Simulation summary

At the r2SCAN+rVV10 level, a 4-atom Au nanocluster on the CH$_3$-capped Si(111) surface, one CH$_3$ per top Si atom (most stable configuration found, no reaction with the surface) (remark: this method missed its lab check; may include a change of the surface itself; rests on an intact structure that is metastable against reacting with the surface) shows an energy per atom relative to the bulk metal of 1.82 eV, an energy released per atom on forming the adsorbed cluster from free gas-phase atoms (positive if exothermic) of 2.00 eV and a splitting energy into 2-atom + 2-atom adsorbed clusters of 1.37 eV.
According to PBEsol, the Zn_5 cluster on α-cristobalite SiO$_2$(101) (2.4 OSiMe3/nm², 2.4 OH/nm²) (most stable configuration found, no reaction with the surface) (remark: the same calculation in r2SCAN+rVV10 missed its lab check; an atom lies within the surface) has an energy per atom relative to the bulk metal of 1.16 eV, an energy released per atom on forming the adsorbed cluster from free gas-phase atoms (positive if exothermic) of 0.42 eV and a splitting energy into 3-atom + 2-atom adsorbed clusters of 1.05 eV.